Crystal & Space group & System & Method & Remark & Calculated smallest direct gap [eV] \\
\hline
InSb$_{5}$Se$_{4}$Te$_{5}$ & Cm, #8 & 2D slab, 2-layer & r2SCAN+rVV10 & - & 0.599 \\
Bi3GaO6 & P21/c & (001) surface, 4.1 Å film & hybrid DFT (HSE06) & doubtful: the cell's symmetry or starting geometry may have kept it from a lower structure & 2.772 \\
BiHgAs & - & (11-20)-oriented slab, around 8 Å in thickness & HSE12s & - & 1.127 \\
N2S3Cl2 & P21 & sheet, 3 layers & rVV10 & - & 0.846 \\